Computed values

Al(111) with 0.9 Cl/nm² on the terrace, etch step *AlCl + *Cl → AlCl2(g) (the Al is an adatom, and takes Cl from the terrace), 1.10 nm² cell
functional: r2SCAN+rVV10
remark: the saddle may be that of another motion
Al-Cl separation at the saddle point (bond formed in the reaction): 3.68 Å
minimum possible magnitude of the TS imaginary frequency: 38 cm⁻¹

hydroxyl-terminated α-Al2O3(0001) with 15.3 bridging OH groups per nm², etch step *Al + *OH + HCl(g) + H2O(g) → *Al-Cl + H2O(g) + H2O(g) (HCl turning OH into H2O, with H2O as the proton's relay), 1.37 nm² cell
functional: r2SCAN+rVV10
remark: the saddle covers only a later part of the step; the saddle may be that of another motion
Al-Cl separation at the saddle point (bond formed in the reaction): 4.31 Å
O-H distance at the transition state (a bond that the reaction forms, shorter of two): 0.96 Å
O-H distance at the transition state (a bond that the reaction forms, longer of two): 0.96 Å
interatomic Cl-H distance in the activated complex (bond cleaved by the reaction): 6.38 Å
interatomic O-H distance in the activated complex (bond cleaved by the reaction): 2.80 Å
O–Al distance at the saddle point, shorter of two bonds broken by the reaction: 3.36 Å